We ran DFT (LDA) on Al<sub>2</sub>Ga<sub>2</sub>NAs<sub>3</sub> (space group Pmm2, orthorhombic) and found that its electronic DOS in a window of about ±0.2 eV centered on the Fermi energy is 0.035 states/eV per atom. When Ga<sub>4</sub>Al<sub>3</sub>N<sub>3</sub>Sb<sub>4</sub> (space group R3m, rhombohedral) is calculated with DFT-PBEsol, the min. optical phonon freq. at Γ (imag. as negative) is 19.46 cm-1. We ran DFT-HSE06 on ordered Hf<sub>1.5</sub>Zr<sub>0.5</sub>N<sub>2</sub>Se (space group Cm, monoclinic) and found that its calculated VBM–CBM gap is 1.35 eV. We ran PET-OMat-S (machine-learned potential) on Ag<sub>2</sub>HgPbTe<sub>4</sub> (space group I-42m, tetragonal) and found that its G<sub>VRH</sub> is 9.86 GPa, its E<sub>VRH</sub> is 27.04 GPa, its single-crystal elastic constant C11 is 43.49 GPa, its single-crystal elastic constant C12 is 31.93 GPa, its single-crystal elastic constant C13 is 30.83 GPa and its single-crystal elastic constant C33 is 41.16 GPa. We ran SG4 on Ba<sub>3</sub>SnS<sub>4</sub> (space group Pmm2, orthorhombic) and found that its electron effective mass is 0.57 m₀. When Zr<sub>2</sub>VW (space group R-3m, rhombohedral) is calculated with PBEsol+DMFT, the largest lasting magnetic moment of any d shell in the paramagnetic regime is 2.370 μ_B and the largest instantaneous d-electron local moment is 2.807 μ_B. When Mg<sub>2</sub>NiAg (space group P4/mmm, tetragonal) is calculated with rSCAN, the calculated VBM–CBM gap is 0.00 eV. We ran DFT-r2SCAN on ordered InGa<sub>0.5</sub>Al<sub>0.5</sub>O<sub>3</sub> (space group P-6m2, hexagonal) (remark: doubtful) and found that its harmonic average of the effective mass of holes over crystal directions is 1.940 m₀.